Computed values

Compound; Space group; Case; Method; Result
rhombohedral Pt2NiAl3 intermetallic; R3m, rhombohedral; -; DFT (PBEsol); average volume per atom 16 Å^3/atom
tetragonal MnPd2PtNi4 intermetallic; P4/mmm, tetragonal; -; DFT (r2SCAN); magnetization M 1.0 μB per atom
orthorhombic PdAu5Ni4 intermetallic; Cmmm, orthorhombic; -; DFT (r2SCAN); "polycrystalline longitudinal elastic wave velocity vl 3.726 km/s; polycrystalline transverse sound velocity 1.440 km/s; Debye characteristic temperature from elastic data 199.3 K"
orthorhombic yttrium germanide (YGe3); Cmcm, orthorhombic; P = 2 GPa; PET-OMat-S (machine-learned potential); "Hill shear modulus 37.52 GPa; E_VRH 97.48 GPa; ν_VRH 0.299; polycrystalline longitudinal elastic wave velocity vl 4.589 km/s; polycrystalline transverse sound velocity 2.456 km/s; Debye characteristic temperature from elastic data 298.5 K"